formula & symmetry & system & functional & remark & electron affinity [eV] & expt. \\
\hline
orthorhombic AlAs3GaIn & #44 & (010) facet, slab thickness = 10.4 Å & r2SCAN & - & 4.15 & - \\
trigonal AlBNSb & #156 & (11-20) facet, slab thickness = 3.4 Å & PBEsol & - & 3.19 & - \\
triclinic ordered Sn0.5Ge0.5Bi2Te4 & #2 & freestanding sheet, 1L nanosheet & LDA & - & 4.59 & - \\
tetragonal BaGeLi2S4 & #121 & (100) facet, slab thickness = 16.7 Å & vdW-DF-cx & - & 3.79 & - \\
InSbSe3 & R3m & sheet, 2 layers & r²SCAN+D4 & doubtful & 5.45 & - \\
cubic HfTe2 (hafnium ditelluride) & #227 & (001) facet, slab thickness = 8.4 Å & r2SCAN & - & 4.94 & - \\
rhombohedral AsBrMo & #160 & freestanding sheet, 1L nanosheet & r²SCAN+rVV10 & doubtful & 5.29 & - \\
theta-aluminum oxide & #12 & (001) facet, slab thickness = 16.5 Å & HSE06@PBE & - & 3.32 & Al2O3 (amorphous): electron affinity 3 eV \\